First-principles data

Formula  Method  Remark  Result
single Pt adatom at a close-packed step on the Rh(100) surface  transition-state theory on PBEsol  the same calculation in r2SCAN+rVV10 missed its lab check on barriers; the prefactor is assumed, and may be tenfold off  step-down rate per path via exchange with a step-edge atom at 25 °C 2.4e-10 s⁻¹; step-down rate per path via exchange with a step-edge atom at 100 °C 6.2e-06 s⁻¹; step-down rate per path via exchange with a step-edge atom at 250 °C 0.67 s⁻¹; step-down rate per path via exchange with a step-edge atom at 400 °C 410 s⁻¹
single W adatom at a close-packed step on the V(110) surface  transition-state theory on r²SCAN+rVV10 with PBEsol's prefactor  this method missed its lab check on barriers; the adatom is metastable, as it's lower once it enters or rearranges the surface; the prefactor is assumed, and may be tenfold off; only a scale, as the barrier is under 3 kT  step-down rate per path via exchange with a step-edge atom at 25 °C 1.6e+11 s⁻¹; step-down rate per path via exchange with a step-edge atom at 100 °C 2.6e+11 s⁻¹; step-down rate per path via exchange with a step-edge atom at 250 °C 4.4e+11 s⁻¹; step-down rate per path via exchange with a step-edge atom at 400 °C 5.9e+11 s⁻¹
isolated Pt adatom on Pd(111) at an A step (square microfacet)  transition-state theory on r²SCAN+rVV10 with PBEsol's prefactor  this method missed its lab check on barriers; the adatom is metastable, as it's lower once it enters or rearranges the surface; the slab's magnetism may be an artefact; the prefactor is assumed, and may be tenfold off  step-down rate per path via exchange with a step-edge atom at 25 °C 2.5e+09 s⁻¹; step-down rate per path via exchange with a step-edge atom at 100 °C 9.5e+09 s⁻¹; step-down rate per path via exchange with a step-edge atom at 250 °C 4.2e+10 s⁻¹
a single Ta adatom at an A step (with a square microfacet) of Os(0001)  transition-state theory on PBEsol with r²SCAN+rVV10's prefactor  the same calculation in r2SCAN+rVV10 missed its lab check on barriers; the prefactor is assumed, and may be tenfold off  step-down rate per path via exchange with a step-edge atom at 25 °C 0.00038 s⁻¹; step-down rate per path via exchange with a step-edge atom at 100 °C 0.56 s⁻¹; step-down rate per path via exchange with a step-edge atom at 250 °C 2300 s⁻¹; step-down rate per path via exchange with a step-edge atom at 400 °C 230000 s⁻¹
a single Co adatom at an A step (with a square microfacet) of Au(111)  transition-state theory on PBEsol with r²SCAN+rVV10's prefactor  the same calculation in r2SCAN+rVV10 missed its lab check on barriers; the prefactor is assumed, and may be tenfold off  step-down rate per path via exchange with a step-edge atom at 25 °C 5.7e+10 s⁻¹
single Pd adatom at a close-packed step on the Ag(100) surface  transition-state theory on r²SCAN+rVV10  this method missed its lab check on barriers; the prefactor is assumed, and may be tenfold off  step-down rate per path via exchange with a step-edge atom at 25 °C 190000 s⁻¹; step-down rate per path via exchange with a step-edge atom at 100 °C 5.3e+06 s⁻¹; step-down rate per path via exchange with a step-edge atom at 250 °C 2.3e+08 s⁻¹; step-down rate per path via exchange with a step-edge atom at 400 °C 1.9e+09 s⁻¹
a single Ta adatom at a B step (with a triangular microfacet) of Ru(0001)  transition-state theory on RPBE with PBEsol's prefactor  the same calculation in r2SCAN+rVV10 missed its lab check on barriers; the prefactor is assumed, and may be tenfold off  step-down rate per path via exchange with a step-edge atom at 25 °C 12000 s⁻¹; step-down rate per path via exchange with a step-edge atom at 100 °C 550000 s⁻¹; step-down rate per path via exchange with a step-edge atom at 250 °C 4.2e+07 s⁻¹; step-down rate per path via exchange with a step-edge atom at 400 °C 4.7e+08 s⁻¹
isolated Pd adatom on Hf(0001) at an A step (square microfacet)  transition-state theory on PBEsol  the same calculation in r2SCAN+rVV10 missed its lab check on barriers; the prefactor is assumed, and may be tenfold off  step-down rate per path via exchange with a step-edge atom at 25 °C 0.0014 s⁻¹; step-down rate per path via exchange with a step-edge atom at 100 °C 1.6 s⁻¹; step-down rate per path via exchange with a step-edge atom at 250 °C 5000 s⁻¹; step-down rate per path via exchange with a step-edge atom at 400 °C 430000 s⁻¹
single Ti adatom at a B-type step on Ti(0001)  transition-state theory on r²SCAN+rVV10 with PBEsol's prefactor  this method missed its lab check on barriers; functionals disagree on its spin; the prefactor is assumed, and may be tenfold off  step-down rate per path via exchange with a step-edge atom at 25 °C 16000 s⁻¹; step-down rate per path via exchange with a step-edge atom at 100 °C 620000 s⁻¹; step-down rate per path via exchange with a step-edge atom at 250 °C 4.1e+07 s⁻¹; step-down rate per path via exchange with a step-edge atom at 400 °C 4.2e+08 s⁻¹
single Ag adatom at a close-packed step on the Al(100) surface  transition-state theory on RPBE with r²SCAN+rVV10's prefactor  the same calculation in r2SCAN+rVV10 missed its lab check on barriers; the prefactor is assumed, and may be tenfold off  step-down rate per path via exchange with a step-edge atom at 25 °C 3.4 s⁻¹; step-down rate per path via exchange with a step-edge atom at 100 °C 850 s⁻¹; step-down rate per path via exchange with a step-edge atom at 250 °C 460000 s⁻¹; step-down rate per path via exchange with a step-edge atom at 400 °C 1.5e+07 s⁻¹
single Al adatom at a close-packed step on the Ni(100) surface  transition-state theory on RPBE  the same calculation in r2SCAN+rVV10 missed its lab check on barriers; the prefactor is assumed, and may be tenfold off  step-down rate per path via exchange with a step-edge atom at 25 °C 140 s⁻¹; step-down rate per path via exchange with a step-edge atom at 100 °C 19000 s⁻¹; step-down rate per path via exchange with a step-edge atom at 250 °C 5.5e+06 s⁻¹; step-down rate per path via exchange with a step-edge atom at 400 °C 1.3e+08 s⁻¹
single Ti adatom at a close-packed step on the Ta(110) surface  transition-state theory on RPBE with PBEsol's prefactor  the same calculation in r2SCAN+rVV10 missed its lab check on barriers; functionals disagree on its spin; the prefactor is assumed, and may be tenfold off  step-down rate per path via exchange with a step-edge atom at 25 °C 370 s⁻¹; step-down rate per path via exchange with a step-edge atom at 100 °C 34000 s⁻¹; step-down rate per path via exchange with a step-edge atom at 250 °C 6.1e+06 s⁻¹; step-down rate per path via exchange with a step-edge atom at 400 °C 1.1e+08 s⁻¹